Simulation summary

MnFeF6 (space group #147) by r2SCAN+U -> formation enthalpy -2.69 eV atom⁻¹
Ti3Ni4Al (space group Im-3m) by DFT (PBE) -> shear modulus of elasticity 40 GPa, Young's modulus 112 GPa
TlMgBr3 (space group Pnma) by HSEsol -> average volume per atom 28.2 Å³ per atom
As2OI4 (space group #2) by HSE06 hybrid DFT -> theoretical direct band gap 2.57 eV
Ho5Tl3 (space group P63/mcm) by DFT (PBEsol) -> formation enthalpy -0.36 eV atom⁻¹
Co3P (space group #62) by r2SCAN meta-GGA -> formation enthalpy -0.17 eV atom⁻¹
ZrSe (space group #194) by r2SCAN meta-GGA -> magnetization M 0.00 μB per atom
Hf2Pd2Sn (space group P4/mbm) by r2SCAN meta-GGA -> ε_d of occupied Pd states -4.26 eV
YbCuSb (space group P63/mmc), no spin by r2SCAN meta-GGA -> average volume per atom 22.3 Å³ per atom
Co9P4 (space group #221) by r2SCAN meta-GGA -> D_calc 7.69 g cm⁻³, atomization energy per atom 4.61 eV atom⁻¹, density of states at the Fermi level 0.406 per eV per atom
NiInCl3 (space group #140), transition: Néel by r2SCAN+U+rVV10 fit to orders, Monte Carlo -> T_N from exchange constants fitted to spin-configuration energies 365 K
NiBe9 (space group #160) by r2SCAN meta-GGA -> magnetization M 0.00 μB per atom